First-principles data

Compound, Space group, Theory, Result
MgRhF6, C2/m, r²SCAN+rVV10, energy cost of exfoliation per unit area (ΔE_exf) 18.5 meV/Å^2; exfoliation energy per atom 54 meV per atom; monolayer ionization energy 8.51 eV; monolayer electron affinity χ 7.95 eV
Ca2CdI6, C2/m, r²SCAN+rVV10, energy cost of exfoliation per unit area (ΔE_exf) 10.9 meV/Å^2; exfoliation energy per atom 61 meV per atom; monolayer ionization energy 6.90 eV
CsGaH, "C2/m, #12", r²SCAN+rVV10, energy cost of exfoliation per unit area (ΔE_exf) 27.9 meV/Å^2; exfoliation energy per atom 133 meV per atom; monolayer density of states at the Fermi level 0.25 per eV per atom; single-layer band overlap 0.25 eV; Φ_monolayer 1.46 eV
La2Te4SeS, "Amm2, #38", r²SCAN+rVV10, energy cost of exfoliation per unit area (ΔE_exf) 23.8 meV/Å^2; exfoliation energy per atom 55 meV per atom; monolayer density of states at the Fermi level 0.16 per eV per atom; Φ_monolayer 4.94 eV; monolayer thickness between outermost atomic centers 8.98 Å
TlCu(SO4)(OH), "P2_1/m, #11", r²SCAN+rVV10, energy cost of exfoliation per unit area (ΔE_exf) 25.8 meV/Å^2; exfoliation energy per atom 37 meV per atom; monolayer ionization energy 5.66 eV; monolayer electron affinity χ 4.03 eV
Ca(SH)Cl, C2/m, r²SCAN+rVV10, energy cost of exfoliation per unit area (ΔE_exf) 10.4 meV/Å^2; exfoliation energy per atom 40 meV per atom; exfoliation energy E_exf referenced to a more stable stacking sequence 12.2 meV/Å^2; monolayer ionization energy 6.18 eV
YGaF6, "C2/m, #12", r²SCAN+rVV10, energy cost of exfoliation per unit area (ΔE_exf) 25.0 meV/Å^2; exfoliation energy per atom 81 meV per atom; E_exf (unrelaxed layer) 31.5 meV/Å^2; monolayer ionization energy 10.17 eV
CoVSe3, "Ama2, #40", r²SCAN+rVV10, energy cost of exfoliation per unit area (ΔE_exf) 13.0 meV/Å^2; exfoliation energy per atom 27 meV per atom; exfoliation energy E_exf referenced to a more stable stacking sequence 23.8 meV/Å^2; monolayer ionization energy 5.50 eV
GeO, Imm2, r²SCAN+rVV10, energy cost of exfoliation per unit area (ΔE_exf) 7.1 meV/Å^2; exfoliation energy per atom 22 meV per atom; exfoliation energy E_exf referenced to a more stable stacking sequence 20.9 meV/Å^2; monolayer ionization energy 6.14 eV
C6H6MnN4S2, "P2_1/c, #14", r²SCAN+rVV10, energy cost of exfoliation per unit area (ΔE_exf) 15.7 meV/Å^2; exfoliation energy per atom 25 meV per atom; monolayer ionization energy 4.67 eV; monolayer electron affinity χ 1.76 eV
C10H8CdCl2N2, "Pban, #50", r²SCAN+rVV10, energy cost of exfoliation per unit area (ΔE_exf) 19.6 meV/Å^2; exfoliation energy per atom 37 meV per atom; monolayer ionization energy 5.84 eV; monolayer electron affinity χ 3.55 eV
GdSbO2Br2, "P4mm, #99", r²SCAN+rVV10, energy cost of exfoliation per unit area (ΔE_exf) 25.3 meV/Å^2; exfoliation energy per atom 62 meV per atom; E_exf (unrelaxed layer) 32.4 meV/Å^2; vacuum potential jump across the isolated layer 1.51 eV
Sb(SO4)2, "P-3m1, #164", r²SCAN+rVV10, energy cost of exfoliation per unit area (ΔE_exf) 27.6 meV/Å^2; exfoliation energy per atom 61 meV per atom; monolayer density of states at the Fermi level 0.18 per eV per atom; Φ_monolayer 7.87 eV; monolayer thickness between outermost atomic centers 6.49 Å
GeTaSe4, "C2/m, #12", r²SCAN+rVV10, energy cost of exfoliation per unit area (ΔE_exf) 20.6 meV/Å^2; exfoliation energy per atom 80 meV per atom; monolayer density of states at the Fermi level 0.41 per eV per atom; Φ_monolayer 5.47 eV; monolayer thickness between outermost atomic centers 3.05 Å
Sr4Ni, "Cmce, #64", r²SCAN+rVV10, energy cost of exfoliation per unit area (ΔE_exf) 49.3 meV/Å^2; exfoliation energy per atom 291 meV per atom; monolayer density of states at the Fermi level 0.90 per eV per atom; Φ_monolayer 2.60 eV; monolayer thickness between outermost atomic centers 4.75 Å
LuSeI, "Pmmn, #59", r²SCAN+rVV10, energy cost of exfoliation per unit area (ΔE_exf) 12.9 meV/Å^2; exfoliation energy per atom 49 meV per atom; monolayer ionization energy 6.42 eV; monolayer electron affinity χ 3.77 eV
SrAu2F12, "P-4m2, #115", r²SCAN+rVV10, energy cost of exfoliation per unit area (ΔE_exf) 8.6 meV/Å^2; exfoliation energy per atom 21 meV per atom; E_exf (unrelaxed layer) 10.6 meV/Å^2; monolayer ionization energy 10.44 eV
ZrCl2, "R3m, #160", r²SCAN+rVV10, energy cost of exfoliation per unit area (ΔE_exf) 16.6 meV/Å^2; exfoliation energy per atom 55 meV per atom; monolayer ionization energy 4.20 eV; monolayer electron affinity χ 3.01 eV
NaBeInF4, P21/m, r²SCAN+rVV10, energy cost of exfoliation per unit area (ΔE_exf) 14.3 meV/Å^2; exfoliation energy per atom 27 meV per atom; monolayer ionization energy 6.37 eV; monolayer electron affinity χ 1.86 eV
TaV2S6, "P-1, #2", r²SCAN+rVV10, energy cost of exfoliation per unit area (ΔE_exf) 20.2 meV/Å^2; exfoliation energy per atom 65 meV per atom; exfoliation energy E_exf referenced to a more stable stacking sequence 22.3 meV/Å^2; monolayer density of states at the Fermi level 0.15 per eV per atom; single-layer band overlap 0.10 eV
Ca2CoIr, R3m, r²SCAN+rVV10, energy cost of exfoliation per unit area (ΔE_exf) 46.8 meV/Å^2; exfoliation energy per atom 167 meV per atom; monolayer density of states at the Fermi level 0.53 per eV per atom; Φ_monolayer 2.91 eV; net moment μ_net of the free-standing layer 2.25 μB per formula unit
AlSe, P63mc, r²SCAN+rVV10, energy cost of exfoliation per unit area (ΔE_exf) 14.4 meV/Å^2; exfoliation energy per atom 44 meV per atom; monolayer ionization energy 6.07 eV; monolayer electron affinity χ 3.78 eV
Hg2MoO4, "P2_1/c, #14", r²SCAN+rVV10, energy cost of exfoliation per unit area (ΔE_exf) 36.8 meV/Å^2; exfoliation energy per atom 191 meV per atom; E_exf (unrelaxed layer) 46.2 meV/Å^2; monolayer ionization energy 7.36 eV
La6C2N, "C2/m, #12", r²SCAN+rVV10, energy cost of exfoliation per unit area (ΔE_exf) 74.5 meV/Å^2; exfoliation energy per atom 296 meV per atom; monolayer density of states at the Fermi level 0.50 per eV per atom; Φ_monolayer 3.59 eV; monolayer thickness between outermost atomic centers 2.88 Å